Relaxed structures from a DFT study of an O vacancy near the interface of Al2SiO5 on GaN(0001)

They can include metastable forms and reference structures, such as a clean host or a free molecule. Learned potentials proposed many of the starting structures, and made any amorphous part.

A periodic cell (Al30Ga75H4N75O75Si15, charge +1, net moment 1 μB), relaxed in r2SCAN:
274
Lattice="11.4785 0 0 -0.4415 11.47 0 0.5053 -0.5656 23.5528" pbc="T T T"
N 3.609 0.855 0.015
N 2.733 3.894 0.043
N 8.101 5.472 0.04
N 10.297 7.759 0.017
N 7.264 8.534 0.029
N 1.005 10.054 0.024
N 0.503 1.588 0.05
N 9.401 10.799 0.077
Ga 8.465 0.619 0.543
Ga 5.407 1.431 0.474
Ga 4.541 4.446 0.544
Ga 3.662 7.447 0.548
Ga 7.601 3.671 0.577
Ga 1.442 5.22 0.603
Ga 9.901 5.932 0.602
Ga 6.731 6.761 0.618
Ga 0.597 8.25 0.632
Ga 5.872 9.758 0.574
Ga 2.82 10.494 0.606
Ga 2.273 2.13 0.683
Ga 10.74 2.922 0.688
Ga 8.967 9.004 0.715
Ga -0.311 11.308 0.722
N 8.485 0.628 2.504
N 5.418 1.404 2.455
N 7.615 3.696 2.524
N 4.534 4.451 2.516
N 3.635 7.503 2.521
N 5.864 9.831 2.528
N 2.311 2.148 2.606
N 10.716 2.929 2.616
N 1.443 5.245 2.555
N 9.845 5.987 2.556
N 6.742 6.76 2.568
N 0.577 8.278 2.569
N 8.969 9.046 2.631
N 2.77 10.569 2.556
N -0.328 11.328 2.637
Ga 6.725 0.141 3.181
Ga 3.664 0.882 3.194
Ga 8.929 2.417 3.187
Ga 5.848 3.184 3.166
Ga 2.771 3.955 3.185
Ga 11.163 4.724 3.226
Ga 8.068 5.483 3.192
Ga 4.968 6.237 3.172
Ga 1.896 7.012 3.228
Ga 10.293 7.766 3.236
Ga 7.178 8.547 3.211
Ga 4.095 9.291 3.179
Ga 1.016 10.061 3.243
Ga 9.371 10.842 3.241
Ga 0.553 1.648 3.268
N 6.732 0.158 5.141
N 8.937 2.437 5.143
N 5.846 3.208 5.124
N 2.754 3.969 5.148
N 8.064 5.503 5.148
N 4.96 6.267 5.129
N 4.084 9.326 5.143
N 3.645 0.907 5.154
N 0.55 1.667 5.212
N 11.154 4.739 5.173
N 1.878 7.041 5.176
N 10.28 7.806 5.186
N 7.173 8.571 5.165
N 0.997 10.093 5.194
N 9.379 10.863 5.187
Ga 8.497 0.665 5.809
Ga 5.403 1.432 5.782
Ga 2.324 2.188 5.813
Ga 10.698 2.955 5.802
Ga 7.612 3.715 5.773
Ga 4.52 4.489 5.77
Ga 1.443 5.254 5.801
Ga 9.83 6.021 5.798
Ga 6.722 6.779 5.771
Ga 3.651 7.547 5.797
Ga 0.563 8.318 5.844
Ga 8.94 9.078 5.818
Ga 5.84 9.845 5.797
Ga 2.766 10.597 5.823
Ga 11.584 -0.115 5.853
N 5.389 1.46 7.735
N 7.612 3.734 7.734
N 4.505 4.515 7.728
N 6.709 6.8 7.726
N 11.566 -0.096 7.832
N 8.51 0.686 7.771
N 2.306 2.205 7.79
N 10.698 2.979 7.763
N 1.435 5.285 7.757
N 9.834 6.053 7.753
N 3.643 7.571 7.752
N 0.563 8.361 7.81
N 8.938 9.101 7.785
N 5.831 9.873 7.759
N 2.749 10.617 7.798
Ga 5.828 3.25 8.349
Ga 8.051 5.538 8.321
Ga 6.729 0.202 8.357
Ga 3.645 0.927 8.409
Ga 0.525 1.7 8.412
Ga 8.938 2.472 8.4
Ga 2.75 4.009 8.382
Ga 11.151 4.765 8.37
Ga 4.948 6.29 8.389
Ga 1.89 7.07 8.405
Ga 10.274 7.839 8.412
Ga 7.159 8.583 8.368
Ga 4.073 9.336 8.434
Ga 0.994 10.144 8.494
Ga 9.352 10.874 8.477
N 6.726 0.256 10.293
N 5.813 3.287 10.302
N 11.154 4.784 10.336
N 8.062 5.57 10.259
N 7.141 8.586 10.312
N 3.64 0.945 10.394
N 0.498 1.719 10.399
N 8.943 2.508 10.385
N 2.727 4.032 10.362
N 4.935 6.29 10.358
N 1.89 7.093 10.357
N 10.296 7.858 10.39
N 4.072 9.33 10.408
N 0.985 10.202 10.54
N 9.31 10.886 10.51
Ga 5.409 1.495 10.923
Ga 2.286 2.23 10.879
Ga 7.586 3.814 10.862
Ga 9.814 6.065 10.871
Ga 6.707 6.803 10.898
Ga 5.851 9.91 10.887
Ga 8.431 0.75 11.048
Ga 10.695 3.036 10.999
Ga 4.496 4.533 10.98
Ga 1.423 5.331 10.953
Ga 0.59 8.364 10.993
Ga 11.501 -0.025 11.112
Ga 3.649 7.551 11.114
Ga 8.878 9.045 11.061
Ga 2.823 10.631 11.122
H 8.787 8.676 12.578
O 6.126 10.374 12.594
O 7.518 3.889 12.718
O 9.747 5.744 12.739
O 6.819 6.484 12.71
O 5.457 1.857 12.796
O 2.257 2.166 12.771
O 11.11 3.244 12.946
O 4.162 4.222 12.872
O 1.129 5.585 12.856
O 3.564 7.145 12.917
O 1.028 8.312 12.859
O 3.33 10.579 12.922
O 11.142 0.49 13.029
O 8.369 1.199 12.98
Al 7.067 2.35 13.491
Al 3.905 2.379 13.531
Al 11.114 4.928 13.491
Al 8.141 5.457 13.508
Al 0.665 1.925 13.577
Al 2.051 6.861 13.72
Al 9.573 0.312 13.98
Si 6.431 10.211 14.121
O 8.123 10.294 14.222
Al 6.308 7.122 14.299
Si 0.51 8.984 14.263
Si 4.193 4.886 14.371
O 10.427 9.06 14.383
Si 2.876 10.901 14.401
O 1.301 10.401 14.486
O 3.48 1.035 14.687
O 8.101 7.059 14.677
Al 8.777 8.698 14.701
O 6.009 8.758 14.671
O 8.704 4.482 14.88
O 5.447 5.715 14.854
O 2.834 5.63 15.001
O 6.346 -0.119 15.102
O 6.823 2.622 15.143
O 3.967 3.388 15.113
O 1.035 7.68 15.169
O 0.968 1.944 15.306
O 11.163 5.287 15.297
O 10.053 0.769 15.611
O 3.543 10.311 15.822
Si 9.725 4.742 16.023
Al 0.58 0.53 16.306
Al 3.236 2.033 16.257
Al 11.471 6.793 16.479
O 8.534 8.922 16.463
Al 5.552 -0.262 16.639
O 0.058 10.306 16.643
Si 6.394 2.556 16.659
O 10.162 3.326 16.745
O 5.037 1.578 16.825
Al 2.686 5.204 16.755
O 9.57 6.094 16.949
O 2.348 0.648 17.069
Al 9.44 1.52 17.105
O 2.188 3.497 17.108
O 6.617 6.854 17.336
O 7.609 1.642 17.429
O 6.296 3.957 17.406
O 1.388 6.196 17.377
Al 8.304 7.338 17.438
Al 2.66 10.555 17.404
Al 0.436 3.086 17.494
O 6.46 10.251 17.597
O 3.825 6.353 17.674
O 10.97 7.992 17.657
O 11.364 1.354 17.81
Si 8.044 9.822 17.773
O 1.858 9.056 18.042
Si 0.153 9.402 17.955
O 9.322 -0.26 18.108
O 4.169 10.825 18.225
Si 5.341 6.823 18.317
Al 2.369 7.313 18.438
O 8.169 8.567 18.782
O 11.339 3.937 18.928
O 4.894 8.256 18.948
O 9.376 2.051 19.106
Al 6.762 4.317 19.09
O 8.554 4.521 19.135
Al 5.414 9.978 19.145
Al 10.697 0.265 19.218
O 11.185 10.275 19.205
Al 7.607 1.509 19.341
Si 9.844 3.659 19.486
O 5.689 5.699 19.462
O 6.357 2.672 19.649
O 7.099 -0.079 19.92
O 2.041 6.889 20.023
O 10.724 0.786 20.971
O 5.348 9.891 21.01
O 10.208 3.501 21.111
O 9.376 7.203 21.233
O 1.808 -0.475 21.282
O 7.831 1.875 21.272
O 1.477 2.469 21.273
O 6.707 4.405 21.28
O 2.351 4.648 21.264
O 8.077 9.782 21.345
O 4.671 2.523 21.366
O 11.683 5.872 21.397
O 4.089 6.599 21.398
O 6.341 7.498 21.351
O 0.248 8.534 21.411
O 2.934 8.912 21.353
Si 6.308 2.81 21.461
Al 5.712 5.855 21.479
Si 2.467 6.277 21.455
Si 6.756 10.67 21.459
Al 0.493 4.115 21.564
Al 4.61 8.37 21.622
Al 0.902 0.888 21.748
Al 9.529 1.942 21.722
Al 3.108 3.125 21.746
Al 7.952 8.069 21.681
Si 10.865 7.201 21.803
Si 1.526 9.487 21.805
H 4.05 0.284 22.548
H 8.578 4.926 22.571
H 9.905 10.173 22.609
N 7.178 -0.423 23.221
N 6.378 2.63 23.34
N 2.341 6.446 23.316
N 9.496 1.842 23.544
N 11.704 4.075 23.485
N 5.518 5.644 23.464
N 4.639 8.665 23.518

A periodic cell (Al30Ga75H4N75O75Si15, charge +1, net moment 1 μB), relaxed in r2SCAN:
274
Lattice="11.4785 0 0 -0.4415 11.47 0 0.5053 -0.5656 23.5528" pbc="T T T"
N 3.584 0.917 0.022
N 7.228 8.591 0.031
N 0.986 10.126 0.039
N 0.464 1.654 0.059
N 2.687 3.956 0.079
N 8.071 5.537 0.07
N 10.272 7.829 0.05
N 9.376 10.857 0.078
Ga 8.451 0.696 0.519
Ga 5.384 1.484 0.483
Ga 3.617 7.518 0.539
Ga 7.569 3.728 0.57
Ga 4.505 4.5 0.566
Ga 1.403 5.29 0.619
Ga 9.868 5.995 0.608
Ga 6.689 6.813 0.62
Ga 5.842 9.815 0.563
Ga 2.806 10.548 0.597
Ga 2.24 2.185 0.686
Ga 10.7 2.995 0.671
Ga 0.572 8.322 0.653
Ga 8.928 9.063 0.716
Ga -0.337 11.37 0.72
N 8.471 0.675 2.492
N 5.399 1.438 2.469
N 7.598 3.733 2.527
N 4.512 4.486 2.541
N 3.612 7.551 2.533
N 5.846 9.871 2.527
N 2.292 2.184 2.612
N 10.695 2.973 2.609
N 1.422 5.288 2.574
N 9.826 6.03 2.568
N 6.722 6.801 2.578
N 0.557 8.326 2.589
N 8.945 9.089 2.635
N 2.755 10.611 2.558
N -0.347 11.371 2.639
Ga 6.713 0.177 3.172
Ga 3.647 0.918 3.194
Ga 8.912 2.457 3.18
Ga 5.831 3.219 3.164
Ga 2.749 3.991 3.187
Ga 11.143 4.763 3.224
Ga 8.047 5.521 3.185
Ga 4.945 6.279 3.165
Ga 1.879 7.055 3.232
Ga 10.272 7.808 3.234
Ga 7.157 8.585 3.207
Ga 4.078 9.331 3.175
Ga 1.002 10.107 3.24
Ga 9.352 10.884 3.232
Ga 0.532 1.69 3.259
N 6.728 0.177 5.135
N 8.931 2.456 5.138
N 5.84 3.225 5.125
N 8.055 5.521 5.145
N 4.95 6.287 5.127
N 4.077 9.347 5.143
N 3.638 0.926 5.158
N 0.542 1.688 5.207
N 2.745 3.986 5.152
N 11.147 4.757 5.171
N 1.871 7.061 5.181
N 10.272 7.826 5.185
N 7.164 8.591 5.162
N 0.991 10.116 5.192
N 9.372 10.883 5.18
Ga 11.578 -0.097 5.842
Ga 8.492 0.683 5.8
Ga 5.4 1.448 5.777
Ga 2.317 2.205 5.808
Ga 10.692 2.973 5.795
Ga 7.607 3.732 5.765
Ga 4.515 4.507 5.762
Ga 1.437 5.271 5.796
Ga 9.823 6.038 5.787
Ga 6.713 6.796 5.763
Ga 3.647 7.565 5.793
Ga 0.559 8.338 5.835
Ga 8.931 9.095 5.808
Ga 5.834 9.863 5.79
Ga 2.76 10.613 5.82
N 5.397 1.456 7.729
N 7.617 3.73 7.724
N 4.512 4.513 7.718
N 1.442 5.282 7.749
N 9.841 6.047 7.736
N 6.713 6.797 7.716
N 3.651 7.567 7.745
N 5.835 9.87 7.748
N 11.573 -0.1 7.818
N 8.515 0.683 7.756
N 2.312 2.202 7.786
N 10.704 2.975 7.753
N 0.573 8.359 7.796
N 8.942 9.097 7.771
N 2.753 10.611 7.793
Ga 6.737 0.193 8.349
Ga 5.834 3.249 8.343
Ga 8.059 5.536 8.307
Ga 3.653 0.919 8.396
Ga 0.529 1.693 8.399
Ga 8.944 2.467 8.387
Ga 2.761 4.009 8.376
Ga 11.159 4.761 8.36
Ga 4.953 6.285 8.389
Ga 1.898 7.066 8.398
Ga 10.284 7.83 8.392
Ga 7.161 8.578 8.361
Ga 4.082 9.328 8.43
Ga 0.998 10.135 8.486
Ga 9.358 10.867 8.457
N 8.083 5.551 10.236
N 6.747 0.228 10.28
N 5.829 3.269 10.29
N 2.751 4.012 10.349
N 11.176 4.758 10.318
N 1.909 7.07 10.34
N 10.323 7.827 10.348
N 7.149 8.568 10.299
N 3.657 0.917 10.373
N 0.513 1.69 10.382
N 8.96 2.483 10.363
N 4.949 6.268 10.351
N 4.087 9.306 10.394
N 0.993 10.172 10.524
N 9.327 10.859 10.466
Ga 2.308 2.21 10.85
Ga 7.607 3.798 10.845
Ga 5.431 1.469 10.896
Ga 1.447 5.309 10.945
Ga 9.835 6.044 10.857
Ga 6.727 6.78 10.892
Ga 5.865 9.886 10.902
Ga 8.459 0.715 11.028
Ga 10.711 3.011 10.979
Ga 4.518 4.514 11.002
Ga 0.604 8.326 10.995
Ga 8.901 9.013 11.04
Ga 11.508 -0.061 11.086
Ga 3.661 7.526 11.119
Ga 2.833 10.6 11.108
H 8.882 8.619 12.516
O 6.085 10.364 12.609
O 2.289 2.098 12.725
O 7.571 3.834 12.692
O 9.788 5.676 12.704
O 6.832 6.394 12.68
O 5.498 1.789 12.764
O 1.186 5.502 12.842
O 1.046 8.222 12.836
O 8.423 1.127 12.941
O 11.147 3.172 12.91
O 4.198 4.149 12.874
O 3.585 7.083 12.905
O 3.304 10.482 12.895
O 11.158 0.404 13.005
Al 7.124 2.283 13.431
Al 0.694 1.831 13.508
Al 3.941 2.278 13.505
Al 11.156 4.862 13.464
Al 8.189 5.418 13.506
Al 2.109 6.752 13.76
Al 9.583 0.221 13.994
Si 6.5 10.107 14.106
O 8.192 10.163 14.093
Al 6.338 7.031 14.279
Si 0.529 8.858 14.255
Si 4.219 4.777 14.402
O 10.45 8.883 14.372
Si 2.883 10.79 14.391
O 1.324 10.259 14.52
O 3.471 0.928 14.632
O 8.121 7.002 14.629
O 6.014 8.663 14.621
O 5.498 5.603 14.836
O 8.759 4.411 14.855
Al 8.815 8.617 14.859
O 2.894 5.544 15.049
O 6.921 2.486 15.082
O 3.914 3.256 15.078
O 6.511 -0.265 15.171
O 1.065 1.774 15.221
O 11.219 5.217 15.24
O 1.089 7.573 15.161
O 10.064 0.768 15.63
O 3.594 10.241 15.8
Si 9.792 4.708 15.982
Al 2.852 1.976 16.061
Al 0.46 0.483 16.326
Al 11.508 6.702 16.488
O 8.634 9.188 16.452
Si 6.372 2.378 16.551
O 11.379 10.266 16.645
Al 5.629 -0.395 16.657
O 5.118 1.361 16.774
O 10.214 3.328 16.779
Al 2.793 5.091 16.871
O 9.667 6.061 16.895
O 2.26 0.559 17.047
O 2.012 3.403 17.038
Al 9.43 1.533 17.163
O 6.065 3.818 17.181
O 7.623 1.645 17.445
O 1.432 6.087 17.384
Al 2.7 10.543 17.365
O 3.847 6.563 17.643
Al 0.363 3.121 17.682
O 6.704 6.709 17.738
O 11.106 7.89 17.716
O 6.513 10.118 17.759
O 11.279 1.353 17.888
Si 0.167 9.358 17.925
Si 8.126 9.689 17.852
O 1.873 9.068 17.958
Al 8.434 6.705 18.222
O 4.183 10.749 18.226
O 9.296 -0.272 18.284
Al 2.311 7.321 18.383
Si 5.296 6.843 18.495
Al 5.326 3.987 18.721
O 8.394 8.42 18.838
O 9.19 2.489 19.125
O 11.373 4.04 19.077
O 8.873 5.244 19.205
O 4.935 8.26 19.206
Al 5.418 10.004 19.213
O 11.264 10.198 19.227
Al 10.733 0.132 19.258
Al 7.54 1.71 19.352
Si 9.801 4 19.544
O 5.299 5.557 19.559
O 6.219 2.807 19.653
O 7.058 0.094 19.99
O 2.059 6.984 20.01
O 10.671 0.897 20.913
O 5.349 9.975 21.062
O 10.136 3.707 21.175
O 1.745 -0.382 21.304
O 7.764 2.051 21.268
O 1.427 2.554 21.295
O 2.309 4.727 21.28
O 9.371 7.27 21.284
O 6.327 7.486 21.334
O 8.035 9.832 21.325
O 4.631 2.705 21.395
O 0.269 6.006 21.437
O 2.915 9.032 21.355
Si 6.286 2.962 21.497
Al 0.458 4.21 21.546
O 6.726 4.51 21.485
Al 5.645 5.867 21.516
Si 2.391 6.359 21.463
O 4.025 6.675 21.502
O 0.221 8.63 21.452
Si 6.746 10.77 21.466
Al 9.478 2.096 21.649
Al 4.586 8.42 21.561
Al 7.915 8.113 21.677
Al 0.839 0.981 21.755
Al 3.049 3.218 21.784
Si 10.857 7.296 21.843
Si 1.505 9.579 21.815
H 4.029 0.34 22.555
H 8.521 4.983 22.602
H 9.884 10.217 22.611
N 7.175 -0.353 23.237
N 6.333 2.677 23.386
N 2.294 6.514 23.358
N 9.468 1.915 23.493
N 11.674 4.152 23.489
N 5.462 5.705 23.525
N 4.617 8.727 23.503

A periodic cell (Al30Ga75H4N75O75Si15, charge +1, net moment 1 μB), relaxed in r2SCAN:
274
Lattice="11.4785 0 0 -0.4415 11.47 0 0.5053 -0.5656 23.5528" pbc="T T T"
N 7.243 8.535 0.036
N 1.03 10.123 0.042
N 0.509 1.637 0.051
N 2.74 3.921 0.062
N 8.129 5.519 0.108
N 10.301 7.835 0.07
N 9.405 10.834 0.073
Ga 5.443 1.464 0.426
Ga 8.487 0.676 0.5
Ga 7.642 3.711 0.579
Ga 4.535 4.493 0.562
Ga 1.458 5.28 0.629
Ga 9.912 5.996 0.631
Ga 6.717 6.775 0.642
Ga 3.651 7.503 0.554
Ga 5.895 9.799 0.574
Ga 2.841 10.551 0.617
Ga 2.274 2.174 0.676
Ga 10.762 2.977 0.698
Ga 0.599 8.324 0.678
Ga 8.936 9.047 0.716
Ga -0.312 11.359 0.714
N 5.431 1.443 2.43
N 8.495 0.674 2.482
N 7.628 3.726 2.532
N 4.541 4.48 2.541
N 3.64 7.555 2.546
N 5.875 9.871 2.536
N 2.321 2.182 2.607
N 10.729 2.972 2.627
N 1.458 5.285 2.581
N 9.858 6.033 2.588
N 6.747 6.796 2.602
N 0.58 8.334 2.609
N 8.962 9.09 2.638
N 2.783 10.616 2.567
N -0.325 11.372 2.636
Ga 6.738 0.183 3.165
Ga 3.681 0.927 3.187
Ga 8.941 2.452 3.185
Ga 5.86 3.216 3.163
Ga 2.78 3.987 3.193
Ga 11.174 4.766 3.235
Ga 8.074 5.519 3.196
Ga 4.969 6.276 3.175
Ga 1.905 7.059 3.237
Ga 10.291 7.817 3.245
Ga 7.178 8.583 3.22
Ga 4.107 9.335 3.185
Ga 1.024 10.116 3.249
Ga 9.371 10.885 3.231
Ga 0.563 1.687 3.266
N 6.741 0.194 5.133
N 8.944 2.467 5.144
N 5.855 3.235 5.126
N 4.964 6.298 5.138
N 3.658 0.943 5.154
N 0.558 1.701 5.213
N 2.762 3.998 5.155
N 11.161 4.77 5.181
N 8.068 5.531 5.156
N 1.884 7.075 5.185
N 10.28 7.844 5.195
N 7.175 8.605 5.175
N 4.092 9.365 5.151
N 1.005 10.136 5.199
N 9.381 10.9 5.182
Ga 11.585 -0.081 5.848
Ga 8.5 0.698 5.811
Ga 5.416 1.463 5.787
Ga 2.332 2.218 5.811
Ga 10.703 2.985 5.801
Ga 7.62 3.743 5.775
Ga 4.531 4.517 5.769
Ga 1.452 5.285 5.798
Ga 9.833 6.052 5.792
Ga 6.726 6.81 5.773
Ga 3.66 7.581 5.795
Ga 0.569 8.356 5.834
Ga 8.94 9.115 5.817
Ga 5.849 9.883 5.798
Ga 2.774 10.634 5.824
N 5.401 1.481 7.74
N 7.617 3.753 7.735
N 4.516 4.535 7.726
N 1.443 5.307 7.749
N 9.837 6.072 7.739
N 6.718 6.826 7.728
N 3.654 7.597 7.745
N 11.565 -0.071 7.821
N 8.509 0.712 7.771
N 2.312 2.227 7.786
N 10.699 2.998 7.761
N 0.571 8.389 7.792
N 8.939 9.13 7.78
N 5.84 9.904 7.76
N 2.754 10.646 7.797
Ga 8.057 5.557 8.32
Ga 6.736 0.225 8.381
Ga 3.655 0.956 8.409
Ga 0.529 1.721 8.404
Ga 8.94 2.494 8.41
Ga 5.837 3.272 8.361
Ga 2.759 4.033 8.375
Ga 11.156 4.788 8.356
Ga 4.955 6.313 8.387
Ga 1.896 7.096 8.386
Ga 10.28 7.859 8.384
Ga 7.161 8.61 8.377
Ga 4.083 9.362 8.428
Ga 0.993 10.169 8.479
Ga 9.351 10.901 8.474
N 6.735 0.271 10.321
N 5.819 3.3 10.31
N 2.736 4.048 10.345
N 11.16 4.797 10.309
N 8.067 5.58 10.252
N 4.939 6.309 10.348
N 1.895 7.114 10.325
N 10.305 7.866 10.334
N 7.141 8.613 10.321
N 3.648 0.973 10.386
N 0.5 1.729 10.382
N 8.943 2.522 10.394
N 4.078 9.355 10.388
N 0.972 10.219 10.511
N 9.305 10.91 10.484
Ga 2.284 2.253 10.871
Ga 7.588 3.831 10.89
Ga 1.43 5.351 10.923
Ga 9.824 6.084 10.851
Ga 6.717 6.82 10.893
Ga 5.85 9.927 10.93
Ga 5.419 1.511 10.953
Ga 10.701 3.052 10.982
Ga 4.502 4.553 10.983
Ga 0.583 8.371 10.964
Ga 8.9 9.058 11.049
Ga 11.487 -0.013 11.1
Ga 8.44 0.768 11.087
Ga 3.647 7.576 11.095
Ga 2.811 10.65 11.079
H 8.947 8.69 12.532
O 7.52 3.89 12.741
O 9.776 5.744 12.703
O 6.829 6.467 12.687
O 6.003 10.388 12.653
O 5.471 1.858 12.826
O 2.234 2.167 12.752
O 1.154 5.567 12.804
O 0.961 8.277 12.812
O 11.113 3.229 12.895
O 4.173 4.212 12.853
O 3.551 7.181 12.883
O 3.267 10.604 12.863
O 11.096 0.466 13.003
O 8.361 1.185 13.029
Al 11.141 4.911 13.45
Al 3.886 2.358 13.52
Al 8.183 5.484 13.514
Al 0.63 1.892 13.555
Al 7.077 2.366 13.557
Al 2.067 6.828 13.706
Al 9.548 0.236 14.03
Si 6.444 10.144 14.145
O 8.128 10.186 14.1
Si 0.484 8.935 14.231
Al 6.335 7.099 14.282
Si 2.798 10.894 14.341
Si 4.232 4.846 14.368
O 1.227 10.387 14.395
O 10.421 9.018 14.474
O 8.11 7.064 14.644
O 3.419 1.021 14.652
O 5.959 8.706 14.681
O 8.786 4.459 14.827
O 5.488 5.68 14.838
O 2.856 5.585 14.939
Al 8.782 8.679 14.91
O 4.006 3.343 15.087
O 1.069 7.649 15.121
O 6.452 -0.238 15.234
O 6.824 2.627 15.229
O 11.268 5.219 15.236
O 0.852 1.868 15.274
O 10.011 0.653 15.698
O 3.456 10.268 15.734
Si 9.831 4.691 15.961
Al 0.524 0.494 16.33
Al 3.258 2.002 16.259
Al 11.515 6.753 16.485
O 8.548 9.261 16.485
Si 6.285 2.431 16.707
O 10.207 3.267 16.681
Al 2.664 5.132 16.692
O 0.42 10.283 16.749
Al 5.043 11.046 16.655
O 5 1.367 16.774
O 9.7 6.043 16.872
O 2.155 3.441 16.981
O 2.332 0.713 17.072
Al 9.407 1.512 17.201
O 1.483 6.227 17.347
Al 2.462 10.51 17.273
O 7.548 1.685 17.545
Al 0.445 3.025 17.461
O 5.715 3.691 17.518
O 3.917 6.118 17.54
O 10.985 7.966 17.623
O 6.771 6.572 17.718
O 11.305 1.294 17.865
Si 8.082 9.676 17.928
O 6.444 10.078 17.888
Si 0.261 9.28 18.023
O 1.93 8.951 18.089
O 4.037 10.619 18.131
Al 8.496 6.648 18.229
O 9.289 -0.295 18.317
Si 5.326 6.523 18.373
Al 2.612 7.283 18.425
O 11.474 4.006 18.829
O 8.367 8.358 18.844
O 4.628 7.972 18.864
O 9.295 2.462 19.037
Al 5.167 9.663 19.057
Al 5.015 3.716 19.164
O 9.002 5.197 19.176
O 11.241 10.167 19.244
Al 10.746 0.13 19.262
Si 9.971 3.965 19.437
Al 7.657 1.773 19.479
O 5.3 5.446 19.595
O 6.188 2.623 19.921
O 2.089 6.944 19.992
O 7.395 0.229 20.22
O 5.428 9.871 20.844
O 10.777 0.899 20.916
O 10.37 3.683 21.063
O 1.835 -0.397 21.288
O 8.021 2.37 21.279
O 1.568 2.55 21.317
O 2.282 4.768 21.327
O 9.407 7.21 21.295
O 6.277 7.44 21.299
O 4.817 3.717 21.42
O 2.975 9.017 21.359
O 8.077 9.679 21.356
Si 6.83 10.666 21.417
Si 6.54 3.195 21.547
O 7.053 4.723 21.489
Al 5.599 5.75 21.504
O 0.335 6.04 21.485
Si 2.378 6.391 21.479
O 4.019 6.673 21.539
O 0.258 8.635 21.461
Al 0.546 4.229 21.613
Al 0.952 0.984 21.737
Al 9.664 2.138 21.68
Al 3.147 3.337 21.746
Al 7.902 7.979 21.674
Al 4.636 8.385 21.652
Si 1.559 9.568 21.819
Si 10.883 7.304 21.864
H 4.026 0.279 22.534
H 8.524 4.983 22.638
H 9.906 10.183 22.607
N 7.206 -0.413 23.204
N 6.389 2.688 23.33
N 2.321 6.52 23.4
N 4.134 0.349 23.549
N 9.541 1.899 23.515
N 11.718 4.142 23.521
N 5.496 5.69 23.546
N 4.659 8.733 23.531
